HfSSe (space group P3m1) (-2.4% biaxial strain in the (0001) plane, other dimensions held) was studied in r2SCAN+D3(BJ), where its wavenumber of the lowest-lying optical phonon at the Brillouin zone centre (negative if imaginary) equals 20.15 cm⁻¹.
NbW₃Si₈ (space group Pmmm) was studied in MACE-MPA-0 (machine-learned potential), where its wavenumber of the lowest-lying optical phonon at the Brillouin zone centre (negative if imaginary) equals 113.8 cm⁻¹.
Within PET-MAD-S 1.6 (machine-learned potential), ordered Sn₀.₅Si₀.₅P (space group I-42d) is found to have a wavenumber of the lowest-lying optical phonon at the Brillouin zone centre (negative if imaginary) of 43.09 cm⁻¹.
Within r2SCAN meta-GGA, GaNbO4 (space group I-4) is found to have a wavenumber of the lowest-lying optical phonon at the Brillouin zone centre (negative if imaginary) of 14.05 cm⁻¹.
Within BLYP, Ba2MgSe2Cl2 (space group I4/mmm) is found to have a wavenumber of the lowest-lying optical phonon at the Brillouin zone centre (negative if imaginary) of -67.94 cm⁻¹, a mean high-frequency relative permittivity of 4.080, a static refractive index n(0) averaged over directions of 2.020 and a signed birefringence (nε − nω) of -0.134.
AuGaSTe (space group I2₁2₁2₁) was studied in r2SCAN meta-GGA, where its wavenumber of the lowest-lying optical phonon at the Brillouin zone centre (negative if imaginary) equals -40.65 cm⁻¹.
Within PET-OMAD-S (machine-learned potential), Ga₄S₄TeSe (space group Imm2) is found to have a wavenumber of the lowest-lying optical phonon at the Brillouin zone centre (negative if imaginary) of 49.72 cm⁻¹.
BaCa₄Cd (space group P4/mmm) (-3% isotropic strain within the (001) plane) was studied in r2SCAN meta-GGA, where its wavenumber of the lowest-lying optical phonon at the Brillouin zone centre (negative if imaginary) equals 32.74 cm⁻¹.
Cu3AsS4 (space group P-43m) (-2% uniaxial strain along [110]) was studied in DFT (PBEsol), where its wavenumber of the lowest-lying optical phonon at the Brillouin zone centre (negative if imaginary) equals 78.09 cm⁻¹.
Within HSE06 hybrid DFT, Ca₂Cu₄Te₃Se (space group Cm) (at a pressure of 1.5 GPa) is found to have a wavenumber of the lowest-lying optical phonon at the Brillouin zone centre (negative if imaginary) of 40.31 cm⁻¹.
Within DFT-LDA, LiNa₂BN₂ (space group I4/mmm) is found to have a wavenumber of the lowest-lying optical phonon at the Brillouin zone centre (negative if imaginary) of -173.4 cm⁻¹.
NbW₂C (space group Cmcm) was studied in PET-MAD-S 1.6 (machine-learned potential), where its wavenumber of the lowest-lying optical phonon at the Brillouin zone centre (negative if imaginary) equals 83.61 cm⁻¹.
RbKNaAs (space group P6₃mc) (in the RbKNaSb lattice) was studied in DFT (PBEsol), where its wavenumber of the lowest-lying optical phonon at the Brillouin zone centre (negative if imaginary) equals 41.37 cm⁻¹.
In₃Ga₂P₄As (space group Imm2) (-0.5% isotropic strain within the (001) plane) was studied in r2SCAN meta-GGA, where its wavenumber of the lowest-lying optical phonon at the Brillouin zone centre (negative if imaginary) equals 52.33 cm⁻¹.
Within DFT-LDA, P (space group R-3m) is found to have a wavenumber of the lowest-lying optical phonon at the Brillouin zone centre (negative if imaginary) of 50.13 cm⁻¹.
LaIr₂B₂N (space group I4/mmm) (uniaxially strained by +0.8% along [001]) was studied in DFT (PBEsol), where its wavenumber of the lowest-lying optical phonon at the Brillouin zone centre (negative if imaginary) equals 104.8 cm⁻¹.